- OH-terminated SiO₂(101) (α-cristobalite, single silanols, 4.9 OH nm⁻²), etch step (*NH)2(*O)SiF + H(g) → (*NH)2SiHF + *O• (H• breaking the Si-O back bond, from the Si side; NH in place of two of the site's O neighbours), in-plane cell area of 1.63 nm²: HSE06-D3(BJ)//r2SCAN+rVV10 with a ωB97M-V cluster correction (remark: not checked against measurements) adsorption energy E_ads before reaction (negative = exothermic) -0.01 eV, ΔE (separated reactants → product) 2.19 eV